{"formula": "P6Pd6Sr5", "sg": "Pmma, No. 51", "xc": "r²SCAN", "orbital-resolved DOS at E_F for Sr 4d (eV⁻¹ per Sr atom)": 0.22, "orbital-resolved DOS at E_F for Pd 4d (eV⁻¹ per Pd atom)": 0.27, "orbital-resolved DOS at E_F for P 3p (eV⁻¹ per P atom)": 0.44}
{"formula": "Ba2MnAlTe5", "sg": "Cmc21", "xc": "r²SCAN+rVV10", "orbital-resolved DOS at E_F for Ba 5d (eV⁻¹ per Ba atom)": 0.056, "orbital-resolved DOS at E_F for Mn 3d (eV⁻¹ per Mn atom)": 0.18, "orbital-resolved DOS at E_F for Al 3p (eV⁻¹ per Al atom)": 0.013, "orbital-resolved DOS at E_F for Te 5s (eV⁻¹ per Te atom)": 0.006, "orbital-resolved DOS at E_F for Te 5p (eV⁻¹ per Te atom)": 0.31}
{"formula": "LaNiRhGaP", "sg": "P4/nmm", "xc": "r²SCAN", "orbital-resolved DOS at E_F for La 5d (eV⁻¹ per La atom)": 0.74, "orbital-resolved DOS at E_F for La 4f (eV⁻¹ per La atom)": 0.12, "orbital-resolved DOS at E_F for Ni 3d (eV⁻¹ per Ni atom)": 1.04, "orbital-resolved DOS at E_F for Rh 4d (eV⁻¹ per Rh atom)": 0.61, "orbital-resolved DOS at E_F for Ga 4s (eV⁻¹ per Ga atom)": 0.074, "orbital-resolved DOS at E_F for Ga 4p (eV⁻¹ per Ga atom)": 0.55}
{"formula": "SmIr2B2", "sg": "Fddd", "xc": "r²SCAN", "orbital-resolved DOS at E_F for Sm 5d (eV⁻¹ per Sm atom)": 0.85, "orbital-resolved DOS at E_F for Ir 5d (eV⁻¹ per Ir atom)": 0.29, "orbital-resolved DOS at E_F for B 2p (eV⁻¹ per B atom)": 0.18}
{"formula": "AuC2GaSc4", "sg": "P-6m2, No. 187", "xc": "r²SCAN", "orbital-resolved DOS at E_F for Sc 3d (eV⁻¹ per Sc atom)": 0.67, "orbital-resolved DOS at E_F for Au 5d (eV⁻¹ per Au atom)": 0.031, "orbital-resolved DOS at E_F for Ga 4s (eV⁻¹ per Ga atom)": 0.036, "orbital-resolved DOS at E_F for Ga 4p (eV⁻¹ per Ga atom)": 0.37, "orbital-resolved DOS at E_F for C 2p (eV⁻¹ per C atom)": 0.057}
{"formula": "Ga7Pd12Sr2", "sg": "P-6, No. 174", "xc": "r²SCAN", "orbital-resolved DOS at E_F for Sr 4d (eV⁻¹ per Sr atom)": 0.32, "orbital-resolved DOS at E_F for Pd 4d (eV⁻¹ per Pd atom)": 0.20, "orbital-resolved DOS at E_F for Ga 4s (eV⁻¹ per Ga atom)": 0.081, "orbital-resolved DOS at E_F for Ga 4p (eV⁻¹ per Ga atom)": 0.38}
{"formula": "Bi2IrZr4", "sg": "I4/mcm, No. 140", "xc": "r²SCAN", "orbital-resolved DOS at E_F for Zr 4d (eV⁻¹ per Zr atom)": 0.59, "orbital-resolved DOS at E_F for Ir 5d (eV⁻¹ per Ir atom)": 0.26, "orbital-resolved DOS at E_F for Bi 6s (eV⁻¹ per Bi atom)": 0.003, "orbital-resolved DOS at E_F for Bi 6p (eV⁻¹ per Bi atom)": 0.053}
{"formula": "V16SiC4", "sg": "C2/m", "xc": "r²SCAN", "orbital-resolved DOS at E_F for V 3d (eV⁻¹ per V atom)": 0.79, "orbital-resolved DOS at E_F for Si 3p (eV⁻¹ per Si atom)": 0.098, "orbital-resolved DOS at E_F for C 2p (eV⁻¹ per C atom)": 0.077}
{"formula": "Co2FeGaN", "sg": "P4/mmm, No. 123", "xc": "r²SCAN", "orbital-resolved DOS at E_F for Fe 3d (eV⁻¹ per Fe atom)": 0.40, "orbital-resolved DOS at E_F for Co 3d (eV⁻¹ per Co atom)": 0.58, "orbital-resolved DOS at E_F for Ga 4s (eV⁻¹ per Ga atom)": 0.037, "orbital-resolved DOS at E_F for Ga 4p (eV⁻¹ per Ga atom)": 0.096, "orbital-resolved DOS at E_F for N 2p (eV⁻¹ per N atom)": 0.15}
{"formula": "Fe2Sc5Te2", "sg": "Cmcm, No. 63", "xc": "r²SCAN", "orbital-resolved DOS at E_F for Sc 3d (eV⁻¹ per Sc atom)": 0.51, "orbital-resolved DOS at E_F for Fe 3d (eV⁻¹ per Fe atom)": 0.31, "orbital-resolved DOS at E_F for Te 5s (eV⁻¹ per Te atom)": 0.006, "orbital-resolved DOS at E_F for Te 5p (eV⁻¹ per Te atom)": 0.053}
{"formula": "Bi2La4SbSe", "sg": "P2/m, No. 10", "xc": "r²SCAN+rVV10", "orbital-resolved DOS at E_F for Se 4p (eV⁻¹ per Se atom)": 0.038}
{"formula": "La2InBi4", "sg": "P-4m2", "xc": "r²SCAN+rVV10", "orbital-resolved DOS at E_F for La 5d (eV⁻¹ per La atom)": 0.34, "orbital-resolved DOS at E_F for La 4f (eV⁻¹ per La atom)": 0.062, "orbital-resolved DOS at E_F for In 5s (eV⁻¹ per In atom)": 0.11, "orbital-resolved DOS at E_F for In 5p (eV⁻¹ per In atom)": 0.079, "orbital-resolved DOS at E_F for Bi 6s (eV⁻¹ per Bi atom)": 0.021, "orbital-resolved DOS at E_F for Bi 6p (eV⁻¹ per Bi atom)": 0.17}
{"formula": "Ba2CaIn3Pt4", "sg": "P-4m2, No. 115", "xc": "r²SCAN", "orbital-resolved DOS at E_F for Ba 5d (eV⁻¹ per Ba atom)": 0.53, "orbital-resolved DOS at E_F for Ca 3d (eV⁻¹ per Ca atom)": 0.32, "orbital-resolved DOS at E_F for Pt 5d (eV⁻¹ per Pt atom)": 0.25, "orbital-resolved DOS at E_F for In 5s (eV⁻¹ per In atom)": 0.098, "orbital-resolved DOS at E_F for In 5p (eV⁻¹ per In atom)": 0.60}
{"formula": "BiGaMg", "sg": "Pnma, No. 62", "xc": "r²SCAN+rVV10", "orbital-resolved DOS at E_F for Ga 4s (eV⁻¹ per Ga atom)": 0.045, "orbital-resolved DOS at E_F for Ga 4p (eV⁻¹ per Ga atom)": 0.24, "orbital-resolved DOS at E_F for Bi 6s (eV⁻¹ per Bi atom)": 0.049, "orbital-resolved DOS at E_F for Bi 6p (eV⁻¹ per Bi atom)": 0.096}
{"formula": "In2NdNi9", "sg": "P4/mbm, No. 127", "xc": "r²SCAN", "orbital-resolved DOS at E_F for Nd 5d (eV⁻¹ per Nd atom)": 0.34, "orbital-resolved DOS at E_F for Ni 3d (eV⁻¹ per Ni atom)": 0.80, "orbital-resolved DOS at E_F for In 5s (eV⁻¹ per In atom)": 0.061, "orbital-resolved DOS at E_F for In 5p (eV⁻¹ per In atom)": 0.26}
{"formula": "CaInPt4", "sg": "F-43m, No. 216", "xc": "r²SCAN", "orbital-resolved DOS at E_F for Ca 3d (eV⁻¹ per Ca atom)": 0.082, "orbital-resolved DOS at E_F for Pt 5d (eV⁻¹ per Pt atom)": 0.33, "orbital-resolved DOS at E_F for In 5s (eV⁻¹ per In atom)": 0.12, "orbital-resolved DOS at E_F for In 5p (eV⁻¹ per In atom)": 0.15}
{"formula": "Mn8Nb3Zr", "sg": "Cm, No. 8", "xc": "r²SCAN", "orbital-resolved DOS at E_F for Zr 4d (eV⁻¹ per Zr atom)": 0.76, "orbital-resolved DOS at E_F for Nb 4d (eV⁻¹ per Nb atom)": 0.91, "orbital-resolved DOS at E_F for Mn 3d (eV⁻¹ per Mn atom)": 0.53}
{"formula": "Cu2La5Zn5", "sg": "C2/m, No. 12", "xc": "r²SCAN", "orbital-resolved DOS at E_F for La 5d (eV⁻¹ per La atom)": 1.45, "orbital-resolved DOS at E_F for La 4f (eV⁻¹ per La atom)": 0.16, "orbital-resolved DOS at E_F for Cu 3d (eV⁻¹ per Cu atom)": 0.10, "orbital-resolved DOS at E_F for Zn 3d (eV⁻¹ per Zn atom)": 0.012}
{"formula": "FeTe2V", "sg": "Pmna, No. 53", "xc": "r²SCAN+rVV10", "orbital-resolved DOS at E_F for Fe 3d (eV⁻¹ per Fe atom)": 0.18, "orbital-resolved DOS at E_F for V 3d (eV⁻¹ per V atom)": 0.23, "orbital-resolved DOS at E_F for Te 5s (eV⁻¹ per Te atom)": 0.002, "orbital-resolved DOS at E_F for Te 5p (eV⁻¹ per Te atom)": 0.028}
{"formula": "SrAg2GaGe", "sg": "I4mm", "xc": "r²SCAN", "orbital-resolved DOS at E_F for Sr 4d (eV⁻¹ per Sr atom)": 0.41, "orbital-resolved DOS at E_F for Ag 4d (eV⁻¹ per Ag atom)": 0.073, "orbital-resolved DOS at E_F for Ga 4s (eV⁻¹ per Ga atom)": 0.050, "orbital-resolved DOS at E_F for Ga 4p (eV⁻¹ per Ga atom)": 0.53, "orbital-resolved DOS at E_F for Ge 4s (eV⁻¹ per Ge atom)": 0.044, "orbital-resolved DOS at E_F for Ge 4p (eV⁻¹ per Ge atom)": 0.48}
{"formula": "Au6InZn", "sg": "P4/mmm, No. 123", "xc": "r²SCAN", "orbital-resolved DOS at E_F for Au 5d (eV⁻¹ per Au atom)": 0.10, "orbital-resolved DOS at E_F for Zn 3d (eV⁻¹ per Zn atom)": 0.004, "orbital-resolved DOS at E_F for In 5s (eV⁻¹ per In atom)": 0.13, "orbital-resolved DOS at E_F for In 5p (eV⁻¹ per In atom)": 0.52}
{"formula": "CrPd15Zn4", "sg": "P4/mmm, No. 123", "xc": "r²SCAN", "orbital-resolved DOS at E_F for Cr 3d (eV⁻¹ per Cr atom)": 1.23, "orbital-resolved DOS at E_F for Pd 4d (eV⁻¹ per Pd atom)": 1.08, "orbital-resolved DOS at E_F for Zn 3d (eV⁻¹ per Zn atom)": 0.015}
{"formula": "Y2AuC", "sg": "P63/mmc", "xc": "r²SCAN", "orbital-resolved DOS at E_F for Y 4d (eV⁻¹ per Y atom)": 0.91, "orbital-resolved DOS at E_F for Au 5d (eV⁻¹ per Au atom)": 0.045, "orbital-resolved DOS at E_F for C 2p (eV⁻¹ per C atom)": 0.16}
{"formula": "IrNi3Si4Y2", "sg": "P-4m2, No. 115", "xc": "r²SCAN", "orbital-resolved DOS at E_F for Y 4d (eV⁻¹ per Y atom)": 0.56, "orbital-resolved DOS at E_F for Ni 3d (eV⁻¹ per Ni atom)": 0.40, "orbital-resolved DOS at E_F for Ir 5d (eV⁻¹ per Ir atom)": 0.58, "orbital-resolved DOS at E_F for Si 3p (eV⁻¹ per Si atom)": 0.26}
{"formula": "Ag6Ca5La", "sg": "Cmmm, No. 65", "xc": "r²SCAN", "orbital-resolved DOS at E_F for Ca 3d (eV⁻¹ per Ca atom)": 0.63, "orbital-resolved DOS at E_F for La 5d (eV⁻¹ per La atom)": 1.71, "orbital-resolved DOS at E_F for La 4f (eV⁻¹ per La atom)": 0.14, "orbital-resolved DOS at E_F for Ag 4d (eV⁻¹ per Ag atom)": 0.042}
{"formula": "MgHf3Zr2N6", "sg": "C2/m", "xc": "r²SCAN", "orbital-resolved DOS at E_F for Hf 5d (eV⁻¹ per Hf atom)": 0.23, "orbital-resolved DOS at E_F for Zr 4d (eV⁻¹ per Zr atom)": 0.51, "orbital-resolved DOS at E_F for N 2p (eV⁻¹ per N atom)": 0.065}
{"formula": "fluorite-type CoSi2", "sg": "Fm-3m", "xc": "r²SCAN", "orbital-resolved DOS at E_F for Co 3d (eV⁻¹ per Co atom)": 0.42, "orbital-resolved DOS at E_F for Si 3p (eV⁻¹ per Si atom)": 0.20}
{"formula": "CaLa6Rh4", "sg": "P1, No. 1", "xc": "r²SCAN", "orbital-resolved DOS at E_F for Ca 3d (eV⁻¹ per Ca atom)": 0.32, "orbital-resolved DOS at E_F for La 5d (eV⁻¹ per La atom)": 0.75, "orbital-resolved DOS at E_F for La 4f (eV⁻¹ per La atom)": 0.069, "orbital-resolved DOS at E_F for Rh 4d (eV⁻¹ per Rh atom)": 0.18}
{"formula": "Hf3NbV8", "sg": "R3m, No. 160", "xc": "r²SCAN", "orbital-resolved DOS at E_F for Hf 5d (eV⁻¹ per Hf atom)": 1.50, "orbital-resolved DOS at E_F for Nb 4d (eV⁻¹ per Nb atom)": 0.93, "orbital-resolved DOS at E_F for V 3d (eV⁻¹ per V atom)": 1.35}
{"formula": "Au2CoLa8", "sg": "C2/m, No. 12", "xc": "r²SCAN", "orbital-resolved DOS at E_F for La 5d (eV⁻¹ per La atom)": 0.87, "orbital-resolved DOS at E_F for La 4f (eV⁻¹ per La atom)": 0.11, "orbital-resolved DOS at E_F for Co 3d (eV⁻¹ per Co atom)": 0.39, "orbital-resolved DOS at E_F for Au 5d (eV⁻¹ per Au atom)": 0.064}
{"formula": "HfRh2Y", "sg": "P4/mmm, No. 123", "xc": "r²SCAN", "orbital-resolved DOS at E_F for Y 4d (eV⁻¹ per Y atom)": 0.57, "orbital-resolved DOS at E_F for Hf 5d (eV⁻¹ per Hf atom)": 0.58, "orbital-resolved DOS at E_F for Rh 4d (eV⁻¹ per Rh atom)": 0.52}
{"formula": "In2PaSe4Tl", "sg": "P2/m, No. 10", "xc": "r²SCAN+rVV10", "orbital-resolved DOS at E_F for Se 4p (eV⁻¹ per Se atom)": 0.14}